Calculated properties

zirconium disilicide [Cmcm], bound O–vacancy pair, with the vacancy on the Zr site,, O at a site neighboring 2 Si; r2SCAN; shortest O-Si interatomic distance: 1.68 angstrom; distance from O to the nearest occupied ideal Si lattice site: 1.59 angstrom; shortest O–V_Zr distance: 1.7 angstrom